Simulation summary

According to rev-vdW-DF2, beta1-NiZn (space group P4/mmm) has an energy change on transforming this structure into a Pm-3m polymorph of 0.016 eV atom⁻¹.